{"compound": "Al5As4Sb", "space_group": "I-4m2", "system": "uniaxial [001] strain of -1%", "method": "DFT-r2SCAN", "remark": "without LO-TO splitting", "top optical phonon [cm⁻¹]": 383}